Calculated properties

- C$_{8}$H$_{8}$BrNO$_{2}$ (P2$_{1}$, No. 4): r²SCAN+rVV10 rate of change of the band gap with pressure -16.9 meV/GPa, calculated dE_g/d ln V 0.20 eV, calculated dE_g^dir/d ln V 0.55 eV, bulk modulus of elasticity 11.7 GPa
- Pd$_{8}$GaAl$_{2}$ (C2/m, No. 12): r2SCAN shortest Pd–Al bond length 2.47 Å, shortest Pd–Ga bond length 2.49 Å
- MgNi$_{2}$RhB (P4/mmm, No. 123): r2SCAN volume-normalized absorption cross section of a small nanosphere in water (400–700 nm) 21 μm²/μm³, volume-normalized absorption cross section of a small nanosphere in water (700–1350 nm) 3.0 μm²/μm³
- SrSc4Pt5 (P4/mmm): r2SCAN plasma frequency ω$_{p}$ 5.30 eV, r.m.s. Fermi speed 6.39 ×10⁵ m/s, ρ·λ 12.1 ×10⁻¹⁶ Ω m², smallest intraband plasma frequency 2.57 eV, ω$_{p}$,max 6.23 eV, electrical resistivity times electron mean free path (ρ·λ) for transport along the best axis 9.19 ×10⁻¹⁶ Ω m²